Computed values

We ran ωB97X-D3(BJ) on the gas-phase protolysis Ru(EtCp)2 + HI → Ru(EtCp)I + EtCpH (EtCpH: 1-ethylcyclopentadiene) and found that its length of the newly formed Ru–I bond in the first product is 2.56 angstrom, its Mayer bond order of the new Ru-I bond in the first product is 0.96, its q_Hirshfeld(Ru) in product 1 is 0.27 e, its new H–C bond length in the second product is 1.11 angstrom and its Mayer bond order (MBO) of the newly formed H–C bond in the second product is 0.92.
When an O atom (bonded to 2 In and 1 Zn; 3.02 Å from the defect) at interstitial H (charge -1; as H on metal; nearest metals Zn at 1.6 Å, In at 2.1 Å, Zn at 2.5 Å, Ga at 2.5 Å and Zn at 3.2 Å) in amorphous InGaZnO_x (In/Ga/Zn molar ratio 2/1/2) is calculated with LAK on r²SCAN geometries (remark: such values missed their lab check; a learned potential made the glass; usually not the lowest form at this charge; includes a lasting rearrangement of the glass), the ¹⁷O NMR quadrupolar coupling parameter C_Q is 3.75 MHz.
We ran rev-vdW-DF2 on Sn replacing one Ni atom at a depth of 0.7 Å in Ni-terminated δ-Ni2Si(100) (axes b < a < c, Sn relaxes off the site) and found that its vertical position of Sn above the clean surface's outermost atoms is 0.73 angstrom, its Sn off-centering distance is 1.41 angstrom, its Sn–Ni NN distance is 2.61 angstrom, its Sn–Si NN distance is 2.66 angstrom, its q_Bader(Sn) is 0.38 e and its maximum host-atom displacement is 0.23 angstrom.
When a Ga atom (bonded to 4 O; 3.89 Å from the defect) at interstitial H (charge -1; as H on metal; nearest metals Zn at 1.5 Å, Ga at 2.5 Å, Ga at 2.7 Å, In at 2.9 Å and Ga at 3.0 Å) in melt-quenched amorphous InGaZnO4 (quench rate 3 K/ps) is calculated with LAK on r²SCAN geometries (remark: such values missed their lab check; a learned potential made the glass; usually not the lowest form at this charge; includes a lasting rearrangement of the glass), the ⁷¹Ga quadrupolar coupling constant C_Q is -17.4 MHz.
When ClF3 adsorbed on bare MgO(100) (coverage 0.71 per nm², intact) is calculated with RPBE-D3//r²SCAN+rVV10 (remark: not checked against measurements; at best metastable, as a reacted form is lower in r2SCAN+rVV10), the electronic adsorption energy ΔE_ads, exothermic negative is -1.65 eV.
When gaseous SiH2(NsBu2) (name: (di-sec-butylamido)dihydridosilicon) is calculated with binary-encounter-Bethe (BEB) theory on Hartree-Fock orbitals with an ωB97M-V threshold (remark: not checked against measurements), the total electron impact ionisation cross-section at 8 eV is 0.277 Å², the total electron impact ionisation cross-section at 10 eV is 0.696 Å², the total electron impact ionisation cross-section at 12 eV is 1.22 Å², the total electron impact ionisation cross-section at 15 eV is 3.29 Å², the total electron impact ionisation cross-section at 20 eV is 9.09 Å² and the total electron impact ionisation cross-section at 30 eV is 17.9 Å².
When Cl segregated to the Rh(111)/Ru(0001) coherent interface (one solute atom per 0.75 nm², matched at 1:1 surface cells, rotated by 0°, Ru strained by -0.6% and -0.6%) is calculated with RPBE (remark: not checked against measurements; an idealized interface, with no sites tried inside the Ru), the impurity segregation energy from substitutional solution in bulk rhodium, energetically most favourable site (negative if bound) is -0.14 eV.
When the reaction O-H* + GeCl4 → O-GeCl3* + HCl on amorphous SiO2 with 4.1 OH per 100 Å² of surface (1.45 nm² cell, gas at 10 Pa) is calculated with transition-state theory on rev-vdW-DF2//r²SCAN+rVV10 (remark: not checked against measurements; one patch of a glass that a learned potential made; the slab has a lower form), the Arrhenius activation energy of the gaseous product's desorption step, 250 °C is 0.24 eV and the log10 of the first-order rate constant for desorption of the gaseous product in s⁻¹ at 250 °C is 12.9.
When NiCp2 adsorbed on bare anatase TiO2(101) (coverage 0.86 per nm², intact) is calculated with r²SCAN+rVV10 (remark: not checked against measurements; the gap nearly closes, so it's sensitive to the cell and method), the electronic adsorption energy ΔE_ads, exothermic negative is -0.76 eV.
We ran r²SCAN+rVV10 on an antiparallel bilayer of MoSe2 in AbA CbC stacking (sites lettered from the bottom, anions in capitals) (remark: not checked against measurements) and found that its total energy relative to the AbA BaB configuration is 20.10 meV per unit cell.
When a substitutional Li impurity at the Ge site (LiGe) in α-GeSe (#62) (with the pure elements as reservoirs) is calculated with r²SCAN+rVV10 with HSE06 band edges (remark: not checked against measurements), the defect formation enthalpy with the Fermi energy at midgap is -1.76 eV and the lowest-formation-energy charge state at midgap is -1 e.
When a vacuum-separated HfO2 (001) slab containing 6 cation planes and constructed from the non-centrosymmetric orthorhombic structure (space group Pca2_1) (polar axis c, 1×2 cell, with 2 × (OH⁻ added on the positive face and H⁺ added on the negative face), doped with 1 Si for Hf per 52 Å² cell, dopants in the outermost cation layer at the polarization's positive face) is calculated with one-shot HSE06 on r²SCAN+rVV10 orbitals and geometries (remark: the same calculation in r2SCAN+rVV10 missed its lab check), the segregation energy relative to the film center (negative = favorable) is -1.247 eV per Si.